First-principles data

We ran HSE06 on an As vacancy near the As-terminated In₀.₅Ga₀.₅As(001)/Al₂O₃ interface (interface 1 (Al₂O₃ on the upper As-terminated In₀.₅Ga₀.₅As(001) face), 1.1 Å into the In₀.₅Ga₀.₅As) (remark: one site in one model; one charge is only metastable; this method missed its lab check) and found that its Et − Ev (+3/+2), In₀.₅Ga₀.₅As is 0.54 eV, its Et − Ev (+2/+1), In₀.₅Ga₀.₅As is -0.21 eV, its Et − Ev (+1/0), In₀.₅Ga₀.₅As is 0.94 eV and its Et − Ev (0/-1), In₀.₅Ga₀.₅As is 1.06 eV.